Simulation summary

triclinic FeNbCl6 in P1, No. 1 by r2SCAN+U (remark: the magnetic order is undecided) -> net magnetization 0.4 μB/atom
rhombohedral Ba2Mg(BO3)2 in R-3m, No. 166 by r2SCAN+rVV10 -> net magnetization 0.0 μB/atom
Cs2Ti3Te6 in P-31m by r²SCAN (remark: the magnetic order is undecided) -> net magnetization 0.2 μB/atom
hexagonal CsNi3Sn5 in P6/mmm, No. 191 by r²SCAN -> net magnetization 0.0 μB/atom
orthorhombic HfTa4VO3 in Pmmn, No. 59 by PBE -> net magnetization 0.0 μB/atom
RbBiMgPdO6 in P312 by r2SCAN+rVV10 -> net magnetization 0.0 μB/atom
orthorhombic Sc4ZrAlSi4 in Cmcm, No. 63 by PBE -> net magnetization 0.0 μB/atom
monoclinic Li2Mn3GaO8 in C2/m, No. 12 by r2SCAN+U -> net magnetization 0.0 μB/atom
Li2MgF4 in R-3m by r2SCAN+rVV10 -> net magnetization 0.0 μB/atom
monoclinic La2RuIrC4 in Pc, No. 7 by r²SCAN -> net magnetization 0.0 μB/atom
monoclinic Sr2NdBiO6 in P2_1/c, No. 14 by r²SCAN (remark: 4f moments left out) -> net magnetization 0.0 μB/atom
trigonal Ni2SBr2 in P-3m1, No. 164 by r2SCAN+rVV10 -> net magnetization 0.0 μB/atom